Computed values

We ran RPBE on B migration in bulk Rh (remark: the same calculation in r2SCAN missed its lab check) and found that its migration energy of the B interstitial is 2.04 eV.